Calculated properties

bare (001)-oriented monoclinic HfO2 surface, ordered monolayer of the thiol C4H10S (R-SH → RS* + H*, R = butyl, H* on a surface anion), 3.79 molecules per nm², 1 per cell; BEEF-vdW on rev-vdW-DF2 geometries (remark: not checked against measurements); per-molecule reaction energy ΔE_r (from the uncoated surface and gaseous reactant, ΔE_r < 0 favorable): -1.14 eV
a-InGaZnO4 (cooling rate 3 K/ps), O atom (bonded to 2 In and 2 Zn; 3.88 Å from the defect) at interstitial H (charge +1; as a hydroxyl; nearest metals Ga at 2.3 Å, In at 2.5 Å, In at 2.8 Å, In at 3.1 Å and Zn at 3.2 Å); HSE06 on r²SCAN geometries (remark: such values missed their lab check; a learned potential made the glass); ¹⁷O C_Q: 1.24 MHz
pristine Cu(111), reaction Ru(tmm)(CO)3 → Ru(CO)3* + tmm* (Ru(tmm)(CO)3 = tricarbonyl(trimethylenemethane)ruthenium) at a full inhibitor layer of aniline (bound by aniline → C6H6N* + ½ H2; 5.4 per nm²), less one molecule per cell,, 1.48 nm² cell, gas at 10 Pa; transition-state theory on r²SCAN+rVV10 (remark: not checked against measurements; the top may be a constrained point on the way into the layer; with estimated vibrations); Arrhenius activation energy E_a with the adsorbed state as initial state, T = 250 °C: 2.50 eV; log10(A / s⁻¹) for the reaction from the adsorbed state at 250 °C: 13.3; log10 of the first-order rate constant for reaction of the adsorbed species, in s⁻¹, at 250 °C: -10.9; log10 of the reverse rate constant in s⁻¹ at 250 °C: 4.9; log10 of the forward rate per site in s⁻¹ at 250 °C, ignoring the reverse reaction: -20.8
Ge-substituted tetragonal MoSi2(112) (Si-terminated, one Si → Ge, site depth 2.5 Å); RPBE on rescaled rev-vdW-DF2 geometries (remark: the same calculation in rev-vdW-DF2 missed its lab check on pure metals); substitutional energy of Ge at the Si site (μ_Ge and μ_Si from the pure solids): 0.79 eV; segregation energy relative to the equivalent site 4.4 Å below the surface (negative if this site is favored): 0.13 eV
S in place of one Si atom 2.1 Å below the Ru/Si-terminated CsCl-type RuSi(110) surface; RPBE on rescaled rev-vdW-DF2 geometries (remark: the same calculation in rev-vdW-DF2 missed its lab check on pure metals); substitution energy of S for Si (S referenced to gas-phase H2S minus H2, Si to solid Si): 2.35 eV; segregation energy relative to the equivalent site 4.2 Å below the surface (negative if this site is favored): -0.21 eV
gaseous SO2F, name: fluorodioxosulfur; B2GP-PLYP-D3(BJ)//ωB97X-D3(BJ) (remark: not checked against measurements); vertical ionization energy: 11.82 eV; IE_ad: 10.63 eV; vertical electron affinity: 2.96 eV; vertical detachment energy of the anion: 4.43 eV
non-crystalline In–Ga–Zn oxide with [In]:[Ga]:[Zn] = 5:1:6, O atom (neighbours In at 2.09 Å (which has 4 O), In at 2.31 Å (4 O), In at 2.31 Å (6 O), In at 2.43 Å (6 O); 2.53 Å from the defect) at an O vacancy holding one H (charge +1; as H on metal; the missing O was bonded to 2 In and 2 Zn; nearest metals Zn at 1.9 Å, In at 2.0 Å, In at 2.2 Å, Zn at 2.4 Å and Zn at 3.0 Å); HSE06 ΔSCF on r²SCAN geometries (remark: not checked against measurements; a learned potential made the glass; without the cell's charged background, about 0.2 eV higher per unit of positive charge); O 1s XPS binding energy shift vs. the mean over O atoms in the defect-free film: 0.17 eV
SiH3 adsorbed on Si-terminated C54-TiSi2(111) precovered with 17.6 Ti per nm², 1.36 nm² cell; rev-vdW-DF2 (remark: the program warned about an electronic state; an adsorbed state may be short-lived); q_ads (Bader): -1.28 e; change in work function due to adsorption: 0.13 eV; largest harmonic frequency of the adsorbed species: 1688 cm^-1
Al-terminated θ-CuAl2(110) / C54 TiSi2(001) junction, listed from the bottom up, strained by up to 1.4%, each crystal's close-packed rows turned from the last one's by 1°, with a the shortest axis and c the longest; LAK + Landauer transport (remark: the same calculation in r2SCAN missed its lab check on sharp joins of pure metals; an idealized interface; may not be converged; a lower structure may exist); specific resistance (resistance × area): 3.94 fΩ m²; ⟨R⟩ for electrons incident from the bottom CuAl2: 79.2 %; ⟨R⟩ from the top TiSi2 side: 65.4 %; ballistic Landauer conductance per unit area: 0.1837 ×10¹⁵ S/m²
Cl substituting for S beside an empty S site in the other S sublayer of an unsupported 2H-MoS2 monolayer; HSE06 hybrid DFT (remark: such sites, shapes and spins missed their lab check); total spin magnetisation (q = -1): 2 μ_B; d(Cl–Mo) to the nearest neighbour at q = -1: 2.42 angstrom; Bader charge of Cl for the defect in charge state -1: -0.57 e
coincidence interface of Ir(111) with N-terminated wurtzite AlN(000-1), matched at 4:3 surface cells, rotated by 30°, AlN strained by 1% and 1%; r2SCAN meta-GGA (remark: not checked against measurements; an idealized interface); W_sep for cleavage within the Ir, interfacial Ir layer left on the interface: 5.05 J/m^2
the reaction Ru(tmm)(CO)3(g) + CH3OH(g) → Ru(s) + CH3C(CH2)CH3(g) + HCHO(g) + 3 CO(g), tmm: trimethylenemethane; ωB97M(2) with measured sublimation enthalpies (remark: the same calculation in ωB97M-V missed its lab check); ΔH_298K for the reaction: 1.78 eV
conversion of the ring species cyclo[CCH2CH2CCHCH2CH2CH]* to cyclo[CCCH2CH2CCHCH2CH2]* with release of H* onto Ir(211); rev-vdW-DF2 (remark: not checked against measurements); ΔE_r (each adsorbed species calculated separately): -0.88 eV
(Y,Sc):Hf0.5Zr0.5O2, tetragonal P42/nmc, 6.25% Y plus 6.25% Sc cation-site substitution with compensating vacancies on 3.12% of O sites, stress-free, one quasi-random Hf14Zr14Y2Sc2O62 cell; r²SCAN+rVV10; average QTAIM atomic charge of Y: 2.26 e; average QTAIM atomic charge of Hf: 2.73 e; average QTAIM atomic charge of Zr: 2.69 e; average QTAIM atomic charge of Sc: 2.13 e; average QTAIM atomic charge of O: -1.36 e
In–As oxidation by H2O2(aq) in InAs modeled as the In(OH)2(H2O)-AsH2 cluster, 3 further explicit waters, etchant at 1 mol/L, multistep oxidation; DLPNO-CCSD(T)/CBS//B3LYP-D4 plus ωB97M-V/SMD solvation (remark: this method missed its lab check; includes the metal's uptake of water; the metal may hold too few waters); ΔG of the reactant complex vs. separated reactants (25 °C): -2.0 kJ/mol; Gibbs energy of the first transition state relative to the separated reactants (As-O forms, O-O breaks and 2 H transfers, 25 °C): 96.3 kJ/mol; Gibbs energy of the first intermediate relative to the separated reactants (with the bond whole and no new group other than water on the metal after the oxidant has split, 25 °C): -238.3 kJ/mol; Gibbs free energy of TS2 (2 H transfers) relative to the separated reactants at 25 °C: -226.4 kJ/mol; Gibbs energy of the second intermediate relative to the separated reactants (with the bond whole and no new group other than water on the metal after the oxidant has split, 25 °C): -262.0 kJ/mol; ΔG‡ for In-As bond cleavage via TS3 measured from the separated reactants at 25 °C: -239.7 kJ/mol
methylated amorphous SiO2 with 2.8 Si-CH3/nm² and 1.4 OH/nm² (model of SiOCH), full inhibitor layer of benzotriazole (bound by benzotriazole + OH* → C6H4N3* + H2O), 1.45 nm² cell, 0.7 molecules per nm²; r²SCAN+rVV10 (remark: another form might fill its gaps; one patch of a glass that a learned potential made; the full layer is unfavourable at 200 °C and 100 Pa; the slab may have a lower form; this layer may not form); A_vdW/A_surface, with A_vdW the area covered by the molecules' van der Waals spheres: 0.22; diameter of the largest pinhole in the layer: 10.3 angstrom; average adsorbate height above the surface (to the top atom of each molecule): 3.7 angstrom